First-principles data

DFT-LDA predicts that perovskite SrTiO3 with 6 Y for Sr and 6 Al for Ti in 8 formula units (one quasi-random cell, stress-free, space group Pm, pseudocubic axes a ≤ b ≤ c) (remark: the same calculation in r2SCAN+rVV10 missed its lab check; omits the quantum motion that keeps real SrTiO3 non-polar) has a soft-mode frequency along a of 200 cm-1, a soft-mode frequency along b of 220 cm-1, a soft-mode frequency along c of 223 cm-1, a soft-mode share of the ionic permittivity along a of 0.18, a soft-mode share of the ionic permittivity along b of 0.10 and a soft-mode share of the ionic permittivity along c of 0.15.
DD-PBE0 on HSE06 geometries predicts that an aluminum-on-hafnium substitution complexed with a nitrogen-on-oxygen substitution in m-HfO2 (charge +3, spin 1/2, on the O site with 3 Hf at a mean 2.08 Å, about C1 symmetry, nucleus: N with 2 O at 1.30 to 1.35 Å, 1 Al at 1.92 Å and 1 Hf at 2.84 Å, part of the defect and with the most spin) has an isotropic ¹⁴N hyperfine coupling a of 39.1 MHz, an axial ¹⁴N hyperfine coupling b (A∥ = a + 2b) of 34.2 MHz, a quadrupole coupling eQVzz/h of ¹⁴N of 4.79 MHz and a net spin on the atom (in its Voronoi cell) of 0.564 electrons.
r²SCAN+rVV10 predicts that AlN in the B4 (wurtzite) structure ((0001) film, equibiaxial strain +3%, lowest known unconstrained path from this search for polarization switching in 48 f.u.) has a volume per cation site (at the transition state) of 21.77 Å³, a c/a ratio (at the transition state) of 1.539 and a computed band gap (at the transition state) of 3.98 eV.
r²SCAN on HSE06 geometries gives a substitutional zinc atom complexed with a carbon interstitial in diamond cubic Si in Fd-3m (charge -1, spin 1/2, about C2v symmetry, nucleus: Si with 4 Si at 2.37 to 2.46 Å, 3.84 Å from the atom with the most spin, mean of 2 alike) (remark: a lower, rearranged state exists) a net spin on the atom (in its Voronoi cell) of 0.003 electrons.
harmonic transition-state theory on optB88-vdW//rev-vdW-DF2 gives the reaction CH3OH* → CH3* + OH* on Ru/Si-terminated CsCl-type RuSi(110) (remark: the same calculation in rev-vdW-DF2 missed its lab check on barriers) a log10 of the forward rate constant in s⁻¹ (200 °C) of 1.8, a log10 of the forward rate constant in s⁻¹ (300 °C) of 4.1, a log10 of the forward rate constant in s⁻¹ (400 °C) of 5.7, a log10 of the backward rate constant in s⁻¹ (300 °C, per site at unit coverages) of -1.8 and a log10 of the reaction probability per collision from the gas (300 °C) of -7.2.
HSE06 hybrid DFT gives the (-121) twin boundary in monoclinic ZrO2 (remark: not checked against measurements; a lower structure may exist) a work of separation of 1.55 J/m².
ωB97M-V/SMD//B3LYP-D4 gives the aqueous reaction of water with the SiGe model cluster Si(GeH3)F2-GeH3 that breaks the Si–Ge bond (3 additional explicit water molecules, pure water, associative mechanism) (remark: this method missed its lab check) an electronic energy of the product complex relative to the separated reactants of -123.9 kJ/mol.
scalar-relativistic PBE0 gives the isolated neutral Al–Ni diatomic system (lowest-energy state found, zero impact parameter, as a function of c.m. collision energy) (remark: not checked against measurements) a distance of closest approach (at 1 eV) of 1.632 Å, a distance of closest approach (at 3 eV) of 1.522 Å, a distance of closest approach (at 10 eV) of 1.327 Å, a distance of closest approach (at 30 eV) of 1.109 Å, a distance of closest approach (at 100 eV) of 0.873 Å and a distance of closest approach (at 300 eV) of 0.662 Å.
RPBE//rev-vdW-DF2 gives the reaction 3/2 [RhCl(CO)2]2(g) + 11/2 SiH4(g) → Rh3Si4(s) + 3/2 SiCl2(g) + 6 CO(g) + 11 H2(g) (remark: this method missed its lab check, putting depositions too far uphill) an electronic reaction energy of 0.05 eV, a reaction free energy with each gas at 1 bar (200 °C) of -7.41 eV, a reaction free energy with each gas at 1 bar (300 °C) of -8.81 eV and a reaction free energy with each gas at 1 bar (400 °C) of -10.22 eV.
DFT (PBEsol) gives tetragonal MoSi2 in I4/mmm (C11b-type, [001] tensile test with a constant 2 GPa hydrostatic tensile preload, lateral and shear stresses relaxed, stress and strain zeroed at the preload) (remark: not checked against measurements; in r2SCAN an instability sets in before the peak) an ideal tensile strength (first peak of the true stress) of 34.7 GPa and an engineering tensile strain at the peak stress of 17.5 %.
r2SCAN meta-GGA predicts that a Zn atom (bonded to 5 O; 2.99 Å from the defect) at interstitial H (charge -1; as H on metal; nearest metals Zn at 1.6 Å, Zn at 1.9 Å, Zn at 2.1 Å, Zn at 2.3 Å and Zn at 3.0 Å) in amorphous In-Ga-Zn oxide (In:Ga:Zn = 2:1:3) (remark: such values missed their lab check; a learned potential made the glass; usually not the lowest form at this charge) has a quadrupole coupling C_Q of ⁶⁷Zn of -17.1 MHz and a field-gradient asymmetry η of 0.60.
r²SCAN+rVV10 with HSE06 band edges gives a germanium-on-indium substitution in zincblende InAs in F-43m (remark: this method missed its lab check) a highest stable charge of 1 e and a lowest stable charge of 0.00 e.
LAK on r²SCAN geometries gives a Zn atom (bonded to 4 O; 2.52 Å from the defect) at interstitial H (charge +1; as a hydroxyl; nearest metals Zn at 2.5 Å, In at 2.6 Å, In at 2.9 Å, In at 3.1 Å and Ga at 3.2 Å) in amorphous In-Ga-Zn oxide (In:Ga:Zn = 4:2:3) (remark: such values missed their lab check; a learned potential made the glass) a quadrupole coupling C_Q of ⁶⁷Zn of -20.2 MHz.
r2SCAN meta-GGA predicts that an O atom (bonded to 1 In, 1 Ga and 1 Zn; to 2 In, 1 Ga and 1 Zn without the defect; 2.32 Å from the defect) at interstitial H (charge -1; as a hydroxyl; nearest metals Zn at 2.5 Å, In at 2.5 Å, In at 2.7 Å, Zn at 2.7 Å and Zn at 2.8 Å) in amorphous InGaZnO4 generated with a cooling rate of 270 K/ps (remark: such values missed their lab check; a learned potential made the glass; the structure isn't a minimum in HSE06; it may ionize in a larger cell; metals trap two of the electrons, and in HSE06 such forms are almost never as stable as charge +1; includes a lasting rearrangement of the glass) has a quadrupole coupling C_Q of ¹⁷O of 3.69 MHz and a field-gradient asymmetry η of 0.39.
r²SCAN with HSE06 band edges gives a platinum interstitial in C-type Y2O3 (dopant-favourable growth limit, μ_Pt − μ_Pt(elemental) = 0 eV) (remark: a lower state may be missing; an unsure finite-size correction; not checked against measurements) a formation energy with Fermi level at valence band top (charge +4) of -3.71 eV and a formation energy with Fermi level at valence band top (charge +3) of -2.31 eV.
ωB97M-V//r²SCAN+rVV10 predicts that atomic N adsorbed on amorphous Al2O3 with 7.2 OH per nm² (coverage 0.90 per nm², reacted: NH (with H from the surface, on O)) (remark: not checked against measurements; one small patch, and a learned potential made the glass; the surface is metastable, as it has a lower form; other products may be lower) has a reactive adsorption energy from the gas (negative if exothermic) of -2.06 eV.
detailed balance with unit sticking on optB88-vdW//rev-vdW-DF2 predicts that Mo/N-terminated β-Mo2N(001) with adsorbed MoCl4 (remark: the same calculation in rev-vdW-DF2 missed its lab check on binding energies) has a log10 of the desorption rate constant in s⁻¹ (200 °C) of -44.2, a log10 of the desorption rate constant in s⁻¹ (300 °C) of -33.3 and a log10 of the desorption rate constant in s⁻¹ (400 °C) of -25.6.
r2SCAN meta-GGA gives migration of the fluorine interstitial in cubic Pt in Fm-3m (F in 4-fold Pt coordination at the rate-determining saddle point for three-dimensional diffusion) (remark: run without spin, though r2SCAN would give the crystal moments) a Bader charge of F of -0.65 e and a Bader volume of F of 7.5 Å³.
ωB97M-V without VV10//ωB97X-D3(BJ) gives gaseous InCl2(dmae) (name: dichloro(2-dimethylaminoethoxo)indium) (remark: not checked against measurements) a mean static electronic polarizability of 17.9 Å³.
RPBE at r²SCAN's lattice predicts that a carbon-on-nitrogen substitution complexed with a carbon-on-silicon substitution in β-Si3N4 (charge +2, C1 but nearly Cs symmetry, local vibrational mode: the highest of 3, shared by the defect's C and C) has a harmonic wavenumber of 1332 cm-1.
CCSD(T)//ωB97X-D3(BJ) gives gaseous PtBr(CO) (name: bromo(carbonyl)platinum) (remark: not checked against measurements; includes a large, rough spin-orbit shift) a vertical electron affinity of 3.57 eV and an adiabatic electron affinity of 3.77 eV.
CCSD(T)//ωB97X-D3(BJ) gives the dissociation of gaseous GeH3(CF3) into GeH3 and CF3 (remark: not checked against measurements) a bond dissociation energy at 0 K of 3.30 eV.
PBE0-D3(BJ)//ωB97X-D3(BJ) predicts that the gas-phase dissociative electron attachment e⁻ + GeH(NMe2)2 → Ge(NMe2)2 + H⁻ (remark: not checked against measurements) has a thermochemical threshold energy at 0 K of 0.76 eV.
transition-state theory on r²SCAN+rVV10 predicts that the reaction Hf(NMe2)4 → Hf(NMe2)3* + NMe2* (Hf(NMe2)4 = tetrakis(dimethylamido)hafnium) at a full inhibitor layer of butanethiol (bound by BuSH → C4H9S* + ½ H2; 5.9 per nm²), less one molecule per cell, on clean Mo(110) surface (10 Pa gas pressure, 1.54 nm² cell) (remark: not checked against measurements; a surface atom is drawn up, over an unknown barrier; from a constrained structure, not a true saddle; with estimated vibrations) has a log10 of the prefactor of the reaction from the adsorbed state in s⁻¹ (250 °C) of 9.0 and a log10 of the rate constant of the reaction from the adsorbed state in s⁻¹ (250 °C) of -50.4.